Computed values

tetragonal TaAs (tantalum arsenide) [I4₁md, no. 109], freestanding (001) thin film (t = 0.59 nm), 4 atomic planes, different top and bottom terminations (top: Ta), ordered array of 8.4 F adatoms per nm² on the upper surface, at 300 K, current flow in the better-conducting in-plane ⟨100⟩ direction
functional: PBEsol + non-self-consistent spin-orbit coupling on rescaled r2SCAN geometries
remark: not checked against measurements
conductance per unit width in the ballistic limit (Fermi energy shifted by -0.2 eV): 3.96 G₀/nm
conductance per unit width in the ballistic limit (Fermi energy shifted by -0.1 eV): 4.14 G₀/nm
conductance per unit width in the ballistic limit (Fermi energy shifted by +0.1 eV): 4.44 G₀/nm
conductance per unit width in the ballistic limit (Fermi energy shifted by +0.2 eV): 4.01 G₀/nm